DFT results

When RuO2 (P42/mnm) is measured, the formation enthalpy is -72.8 kcal/mol (298 K). With PBE, we obtain for RuO2 (ruthenium(IV) oxide) (I4_1/amd) (remark: doubtful: it includes the strain energy of another functional's geometry) a formation enthalpy of -0.81 eV/atom.

Calculations on AlB3N3P (Cm) with PBE+D3(BJ) (remark: doubtful: it includes the strain energy of another functional's geometry) yield a formation enthalpy of -0.68 eV/atom.

With SevenNet-0 (machine-learned potential), we obtain for InAlAsSb (Pm) a formation enthalpy of -0.24 eV/atom.

Calculations on Ti2P4Se (P-6m2) with LAK (remark: doubtful: it includes the strain energy of another functional's geometry) yield a formation enthalpy of -0.08 eV/atom.